DFT results

## clean GaAs(001) beta2(2x4), reaction H2S(g) → SH* + H* (dissociative adsorption; SH goes to the Ga atom and H to the As atom) at a threefold atom at the trench's edge and the dimer atom that it bears (bare Ga and bare As), slab model with a 2.55 nm² lateral cell
ωB97M-V//r²SCAN+rVV10 results
remark: not checked against measurements
adsorption energy prior to reaction, negative for binding: -0.73 eV
energy of the product relative to the separated reactants: -1.14 eV

## 1:1 reaction of aqueous [MoO₄]²⁻ with dissolved C₄H₆O₆ yielding [MoO₂(C₄H₃O₆)(OH)(H₂O)]²⁻, ligand, in any protonation state: L-tartrate
PBE0-D3(BJ)/SMD//B3LYP-D4 with no outer waters results
remark: not checked against measurements, and ωB97M-V/SMD's mean absolute error on binding constants is 8.1 log units
log_10 K (25 °C): 9.2

## amorphous Si3N4 with 4.3 NH2 and 4.3 NH per nm², reaction N-H* + HfCpCl3 → N-HfCl3* + CpH (HfCpCl3 = trichloro(cyclopentadienyl)hafnium), 1.16 nm² cell
ωB97M-V//r²SCAN+rVV10 results
remark: not checked against measurements; its edge-sharing tetrahedra may be unusually reactive; one patch of a glass that a learned potential made; the slab has a lower form
reaction energy from the separated reactants to the adsorbed products: -0.95 eV
net reaction energy with reactants and products at infinite separation: -0.41 eV
by-product desorption energy: 0.53 eV

## P42/nmc-phase Hf₀.₅Zr₀.₅O₂ with 12.5% Y and 6.25% Ce cation substitution, compensated by vacancies on 3.12% of the O sites, fully relaxed Hf₁₃Zr₁₃Y₄Ce₂O₆₂ supercell, one special quasi-random structure
r²SCAN+rVV10 results
remark: this method missed its lab check; the tetragonal cell is distorted, and is tetragonal only on average; nearer to cubic than to tetragonal
tr(ε^S)/3 (static, relative): 27.2
minimum principal static dielectric constant (clamped, constant strain): 25.8
ε2^S (static, ε1^S ≤ ε2^S ≤ ε3^S, principal values): 26.8
highest principal static k value at fixed strain: 28.9

## O-vacancy defect near the interface between Al₂O₃ and GaN(0001), 0.8 Å into amorphous Al₂O₃ from interface 1, Ga face (0001) of GaN against Al₂O₃, site bonded to 2 Al + 1 Ga
r2SCAN results
remark: one site in one model; a metastable level in HSE06; the same calculation in HSE06 missed its lab check
Fermi level position above the GaN VBM where the stable charge state changes between +1 and 0: 1.30 eV

## one Ru atom on suspended single-layer 1H-WSe₂ with one O substituting for Se on the upper side, at the site where it settles coming from above
r²SCAN+rVV10 results
Bader partial charge of ruthenium: 0.31 e
Hirshfeld magnetic moment of Ru: 1.57 μ_B
net spin moment: 2 μ_B
r_min(Ru–O): 2.19 Å
r_min(Ru–Se): 2.40 Å
r_min(Ru–W): 2.58 Å

## NEt3 adsorbed on bare Cu(111), coverage 1.14 per nm², intact
vdW-DF2 results
remark: the same calculation in r2SCAN+rVV10 missed its lab check
adsorbate binding energy Eb (more negative = stronger binding): -0.57 eV

## amorphous indium-zinc oxide (1:2 In:Zn), Zn atom (bonded to 4 O at 1.94 to 2.07 Å), sample 1, generated by quenching, no defect introduced
HSE06 on r²SCAN geometries results
remark: such values missed their lab check; a learned potential made the glass
⁶⁷Zn C_Q: 20.5 MHz

## a-InGaZnO (In:Ga:Zn = 1:2:1), H atom (neighbours Ga at 1.61 Å (which has 4 O); nearest O at 2.64 and 2.81 Å) at an O vacancy holding one H (charge +1; as H on metal; the missing O was bonded to 3 Ga; nearest metals Ga at 1.9 Å, Ga at 2.3 Å, Ga at 2.3 Å, Zn at 2.5 Å and Ga at 3.4 Å)
HSE06 on r²SCAN geometries results
remark: such values missed their lab check, which had only other elements; a learned potential made the glass
²H quadrupole coupling C_Q (eQV_zz/h): 0.066 MHz
quadrupole asymmetry parameter η: 0.17

## Ga on Sn's site in free-standing monolayer SnS (puckered)
r²SCAN+rVV10 results
remark: a lower bound, as the guest's own compounds aren't counted; not checked against measurements
Sn-rich formation energy for charge state q = 0, with gallium supplied from solid Ga: 0.53 eV
S-rich formation energy for charge state q = 0, with gallium supplied from solid Ga: -0.24 eV

## neutral F atom interacting with a neutral Tc atom in vacuum, lowest state identified, atoms colliding head-on, vs. initial relative kinetic energy
scalar-relativistic r²SCAN results
remark: not checked against measurements; r2SCAN's free Tc atom has a configuration that isn't the lowest in CCSD(T)
distance of closest approach at 1 eV: 1.417 Å
distance of closest approach at 3 eV: 1.369 Å
distance of closest approach at 10 eV: 1.255 Å
distance of closest approach at 30 eV: 1.075 Å
distance of closest approach at 100 eV: 0.849 Å

## α-cristobalite SiO2(101) with 4.9 single silanols per nm², reaction O-MoCl4* + BEt3 → O-MoEtCl3* + BEt2Cl (ligand swap with a co-reactant; following O-H* + MoCl5 → O-MoCl4* + HCl; the grafted Mo is bonded to one O of the surface), 1.63 nm² cell
rev-vdW-DF2//r²SCAN+rVV10 results
remark: not checked against measurements
adsorption energy prior to reaction, negative for binding: -0.36 eV
net reaction energy including product desorption, from separated reactants to separated products: -0.05 eV
reaction energy from separated reactants to adsorbed products, before desorption: -0.20 eV
product desorption energy: 0.15 eV

## CHNC(CH₃)NC* dissociation into CH₃C(N)NC* and CH* on the Al/Co-terminated CoAl(110) surface
harmonic transition-state theory on rev-vdW-DF2 results
remark: this method missed its lab check on barriers; the program warned about an electronic state
log10 of the backward rate constant in site⁻¹ s⁻¹ at 300 °C and unit coverages: -1.3

## the reaction Ir(PF3)3* → Ir(PF3)2* + PF3* on Al/Ir-terminated IrAl(110)
rev-vdW-DF2 results
remark: a lower path, on which other bonds change too, may exist
d(Ir–P) at the transition state for the bond being cleaved: 3.40 Å
rigid-slab imaginary frequency at the first-order saddle point, given as a positive number: 28 1/cm
q_ads(TS), net Bader charge: -0.98 e
zero-point energy correction to the forward activation energy: -0.04 eV

## lead zirconate titanate 50/50 (R3m), W_Pb center, 3a site, CN = 9 (O), d_avg = 2.77 Å
DD-RSH-CAM results
distance between W and its nearest neighbor O in the +4 charge state: 1.68 Å
displacement of W from the lattice site in charge state +4: 1.08 Å
distance between W and its nearest neighbor O in the +3 charge state: 1.74 Å
displacement of W from the lattice site in charge state +3: 0.99 Å
distance between W and its nearest neighbor O in the +2 charge state: 1.96 Å
displacement of W from the lattice site in charge state +2: 0.83 Å

## the gas-phase reaction ZnMe(SH) → ZnMe + SH
PBE0-D3(BJ) results
R(Zn-S_LG) in the reactant, LG = leaving group: 2.159 Å
sum of Wiberg-Mayer bond orders to the leaving ligand: 0.53
relaxed force constant of the breaking bond: 207 N/m
total Bader charge of the departing ligand in the reactant complex: -0.48 e
electronic dissociation energy with fragments kept at their geometries in the reactant: 369 kJ mol⁻¹